{"formula": "CdRhPtBi", "sg": "F-43m", "xc": "MACE-MPA-0 (machine-learned potential)", "elastic constant C11 [GPa]": 105.2, "elastic constant C12 [GPa]": 115.7, "elastic constant C44 [GPa]": 29.15}
{"formula": "PbZn₂PBi", "sg": "P4mm, no. 99", "xc": "PET-OMAD-S (machine-learned potential)", "elastic constant C11 [GPa]": 47.49, "elastic constant C12 [GPa]": 27.99, "elastic constant C13 [GPa]": 39.75, "elastic constant C33 [GPa]": 67.89, "elastic constant C44 [GPa]": -7.90}
{"formula": "InAlBN3", "sg": "P3m1", "xc": "r2SCAN", "remark": "doubtful: the cell is unstable against strain in DFT", "elastic constant C11 [GPa]": -121.3, "elastic constant C12 [GPa]": 533.5, "elastic constant C13 [GPa]": 108.1, "elastic constant C33 [GPa]": 534.8, "elastic constant C44 [GPa]": 53.92}
{"formula": "δ-TiH₂", "sg": "Fm-3m, no. 225", "xc": "rev-vdW-DF2", "remark": "doubtful: the cell is unstable against strain in DFT", "elastic constant C11 [GPa]": 131.5, "elastic constant C12 [GPa]": 157.9, "elastic constant C44 [GPa]": -9.56}